Calculated properties

formula & space group & case & functional & result \\
\hline
ZrIrNi2Si4 & Pm & - & PET-OMat-S (machine-learned potential) & bulk modulus K 152 GPa \\
LaFe2P2 & - & (101) film, about 7 Å thick (on the ordered crystal's own axes), with N for the outermost P & DFT (PBEsol) & average distance from each atom to its closest neighbor 2.070 Å; height difference Δz between the highest and lowest atoms 5.074 Å; distance from a substituent to the closest unsubstituted atom of the slab 1.823 Å \\